Calculated properties

NaF<sub>3</sub> [C2/m]; r2SCAN; magnetic moment 0.00 μB per atom
TlMgBr<sub>3</sub> [Pnma]; HSEsol; magnetic moment 0.00 μB per atom
CsVO3 [Pbcm]; r²SCAN+rVV10; magnetic moment 0.00 μB per atom
PaOF<sub>3</sub> [C2]; r²SCAN+rVV10; magnetic moment 0.00 μB per atom
KNaFeO(PO4) [P21/m]; HSE06; magnetic moment 0.00 μB per atom
sodium chromite (NaCrO<sub>2</sub>) [R3m]; r²SCAN+U; magnetic moment 0.00 μB per atom
TiAsI<sub>3</sub>Cl<sub>4</sub> [P6<sub>3</sub>mc]; r²SCAN+D4; magnetic moment 0.00 μB per atom
Ra<sub>2</sub>BiTaO<sub>6</sub> [R-3m]; HSE06; magnetic moment 0.00 μB per atom
TiRh<sub>5</sub>As [P4/mmm]; r2SCAN; magnetic moment 0.00 μB per atom
RbSn [P42/nmc]; r2SCAN; magnetic moment 0.00 μB per atom
Pb<sub>2</sub>TiTcO<sub>6</sub> [Pc]; r2SCAN; magnetic moment 0.00 μB per atom
Cs<sub>2</sub>CrTiCl<sub>6</sub> [C2]; r²SCAN+U; magnetic moment 0.00 μB per atom
LiLaAsH [P-6m2]; PBE; magnetic moment 0.00 μB per atom
LiNiAsO4 [Imma]; r2SCAN; magnetic moment 0.00 μB per atom
PbSiO4 [I41/amd]; r2SCAN; magnetic moment 0.00 μB per atom
distrontium rhodate (Sr<sub>2</sub>RhO<sub>4</sub>) [I4/mmm]; r2SCAN (remark: the magnetic order is undecided); magnetic moment 0.16 μB per atom
Ni<sub>2</sub>Mn<sub>5</sub>O<sub>12</sub> [R-3]; PBE; magnetic moment 0.26 μB per atom
Cu<sub>2</sub>NiO<sub>4</sub> [P2/m]; r2SCAN; magnetic moment 0.00 μB per atom
Ni3Ge2P [Cmcm]; r2SCAN; magnetic moment 0.00 μB per atom
CsSnBrCl2 [P4/mbm]; HSEsol; magnetic moment 0.00 μB per atom
Cs7SbTe [F-43m]; r²SCAN+rVV10; magnetic moment 0.00 μB per atom
ScSi2O4(OH)3 [P1]; r²SCAN+rVV10; magnetic moment 0.00 μB per atom
Cs<sub>2</sub>SnTe<sub>3</sub> [C2/m]; r2SCAN; magnetic moment 0.00 μB per atom
Li<sub>3</sub>CrN<sub>2</sub> [Ibam]; r2SCAN; magnetic moment 0.00 μB per atom
Cs<sub>3</sub>MnF<sub>7</sub> [P4/mbm]; r²SCAN+U (remark: the magnetic order is undecided); magnetic moment 0.27 μB per atom
tin dichloride difluoride (SnCl<sub>2</sub>F<sub>2</sub>) [I4/mmm]; r²SCAN+rVV10; magnetic moment 0.00 μB per atom
CaMg2P2 [P-3m1]; PBE; magnetic moment 0.00 μB per atom
Ca<sub>2</sub>PtAu [Amm2]; r2SCAN; magnetic moment 0.00 μB per atom
BaLa<sub>2</sub>S<sub>4</sub> [C2/m]; r²SCAN+rVV10; magnetic moment 0.00 μB per atom
Rb4OBr2 [I4/mmm]; r2SCAN; magnetic moment 0.00 μB per atom
B7Se2 [C2]; r²SCAN+rVV10; magnetic moment 0.00 μB per atom
CaMnNH [R-3m]; r²SCAN+rVV10; magnetic moment 0.00 μB per atom